Task: estimate the HSE result for a neutral S-on-Br antisite in NaSO2Br (P21/m) (30-atom cell).
Answer: theoretical gap between filled and empty levels 1.902 eV, net spin moment of the cell 1 μB and largest spin moment on one atom 0.163 μB

Q: What does r²SCAN give for Tl substituting for In in MgIn₂Bi intermetallic (P4/mmm) (on 1 of 16 sublattice sites) (remark: doubtful)?
A: The substitution energy is 0.0 eV.

Task: estimate the r²SCAN result for the (1 0 0) surface plane of YAsO (Imm2) (film 7.8 angstroms in thickness).
Answer: surface energy 0.8 J/m²

Q: What does r2SCAN+D3(BJ) give for In₂Ga₄Te₃SSe₂ (Cm)?
A: The density is 5.134 g/cm³, the mean distance to the nearest neighbour is 2.528 Å, the lattice constant a is 17.50 Å, the lattice constant b is 3.977 Å, the lattice constant c is 10.53 Å and the β of the conventional cell is 107.3 °.

Task: estimate the HSE result for the (10-10) surface of FeCo2 (P-3m1) (10.2 Å film).
Answer: density of states within about 0.2 eV of the Fermi level 0.257 states/eV per atom, spin polarisation near the Fermi level -9.94 % and largest spin moment on one atom 3.396 μB

Q: What does LDA give for Bi substituting for Sn (next to 2 Ge and 2 Sn) in ordered Si₀.₅Ge₀.₂₅Sn₀.₂₅ (Pmm2) (on 1 of 8 sublattice sites)?
A: The density of states within about 0.4 eV of the Fermi level is 0.199 states/eV per atom.

Q: What does r²SCAN give for In substituting for Mg (10-fold site) in SrMg₅Zn₂ intermetallic (Immm) (on 1 of 15 sublattice sites)?
A: The lattice constant a is 4.224 Å, the lattice constant b is 8.320 Å, the lattice constant c is 10.78 Å, the mean distance from the doped site to its 10 nearest neighbours is 3.047 Å and the change in volume per atom is -0.456 %.

Task: estimate the r²SCAN result for a neutral vacancy on the Si sublattice in Cs₂SiH₆ (Fm3̄m) (cell size N_atoms = 36).
Answer: mean outward shift of the defect site's first shell of neighbours -0.156 Å and largest shift of a host atom 2.309 Å

Task: estimate the r²SCAN result for Mn substituting for Ru in TaRuCu intermetallic (I4mm) (on 1 of 9 sublattice sites).
Answer: density of states within about 0.4 eV of the Fermi level 0.333 states/eV per atom

Q: What does r²SCAN give for Ti₅Ru₄Pd intermetallic (P4/mmm)?
A: The lattice constant a is 3.082 Å, the lattice constant c is 15.41 Å, the density is 8.505 g/cm³, the mean distance to the nearest neighbour is 2.653 Å and the shortest distance between two atoms is 2.630 Å.

Task: estimate the N12 result for Ga substituting for Hg (site 2 of 2) in Hg₂GeSe₄ (I4̄) (on 1 of 10 sublattice sites) (remark: doubtful: it includes the strain energy of another functional's geometry).
Answer: substitution energy -0.3 eV

Task: estimate the vdW-DF2 result for the (1 1 0) surface plane of Ru₂NiGeSi₂ (P4/mmm) (film 6.3 angstroms in thickness).
Answer: work function 4.8 eV

Task: estimate the r²SCAN result for the (112̄0) surface plane of Ir₂RhCo₃ intermetallic (P3m1) (film 7.9 angstroms in thickness).
Answer: net magnetic moment 1.1 μB per atom

Q: What does mTASK give for Cs₄N₆BrCl (Cmmm)?
A: The theoretical band gap is 6.1 eV.

Task: estimate the r²SCAN result for ordered Mn₃Si₀.₇₅Ge₀.₂₅ (Pm3̄m) (remark: doubtful: the cells may be in different spin or electronic states, so their differences needn't come from the stated change).
Answer: density 7.744 g/cm³, mean distance to the nearest neighbour 2.411 Å, lattice constant a 5.593 Å, mean distance from Ge to its 8 nearest neighbours 2.445 Å and mean distance from Si to its 8 nearest neighbours 2.415 Å

Task: estimate the r2SCAN+D3(BJ) result for Li substituting for Mg (next to 1 Ca and 11 Mg) in CaMg8 (I4/mmm) (1 in 24).
Answer: substitution energy 0.0 eV